{"formula": "Si(001)–SiO2 interface subjected to a biaxial compression of 1.5%", "case": "Si atom (bonded to 4 O at 1.59 to 1.64 Å; 4.6 Å from the defect's centre; 5.4 Å into the amorphous SiO2 from the other interface) at interstitial H (charge +1; 4.8 Å into the amorphous SiO2 from the interface) in a stack", "xc": "HSE06 ΔSCF", "remark": "atoms' shifts narrowly missed their lab check; one small model of the interface; the frozen core made Si's shifts 12% too large in test molecules; includes this model's interface dipole", "Si 2p core-level shift relative to the mean binding energy inside defect-free Si [eV]": 5.04}
{"formula": "nitrided SiO2 on the (11-20) face of 4H-SiC", "case": "Si atom (bonded to 1 H at 1.49 Å and 4 O at 1.67 to 1.75 Å; bonded to the added H; 3.5 Å into the amorphous SiO2 from the interface) at interstitial H (charge -1; 3.5 Å into the amorphous SiO2 from the interface) in a stack", "xc": "HSE06 ΔSCF", "remark": "atoms' shifts narrowly missed their lab check; one small model of the interface; the frozen core made Si's shifts 12% too large in test molecules; includes this model's interface dipole", "Si 2p core-level shift (CLS) referenced to the average binding energy inside the 4H-SiC with the defect absent [eV]": 0.60}